First-principles data

ScAl7N8 (space group Cm), Pd on Sc's site, an ordered alloy
functional: HSE06 hybrid DFT
nearest-neighbour Pd–N distance, charge state +2: 1.95 Å
Δr(Pd) from the lattice site, q = +2: 0.08 Å
nearest-neighbour Pd–N distance, charge state +1: 1.99 Å
Δr(Pd) from the lattice site, q = +1: 0.03 Å
nearest-neighbour Pd–N distance, charge state 0: 2.06 Å
Δr(Pd) from the lattice site, q = 0: 0.06 Å